First-principles data

Rh at the symmetric Σ7 [1̄11] tilt grain boundary on the (321) plane in bcc Mo, substituting on the most compressed Mo site, one solute atom per 0.93 nm² | r²SCAN (remark: this method missed its lab check) | segregation energy from substitutional solution in bulk molybdenum (negative when the solute is bound): -1.22 eV
Ni at the coincidence interface of Mo(110) with N-terminated TiN(111), substituting on the most compressed Mo site, one solute atom per 0.98 nm², matched at 14:13 surface cells, rotated by 0.8°, TiN strained by 0.2% and -2.7% | r²SCAN (remark: not checked against measurements; an idealized interface, with no sites tried inside the TiN) | segregation energy from substitutional solution in bulk molybdenum (negative when the solute is bound): 0.38 eV